Q: What does MS-B86bl give for a (110) film of NiAl5 (about 8 Å thick, with Ti for the outermost Al) (remark: doubtful)?
A: The work function is 4.0 eV.